Q: What does DFT-PBE give for LuGaPAs (space group Pmm2) (-0.8% biaxial strain in the (010) plane)?
A: The volume is 27 Å³ per atom.

Q: What does DFT-PBE give for monoclinic SnGe3O8 (space group C2/m, monoclinic)?
A: The volume is 10 Å³ per atom.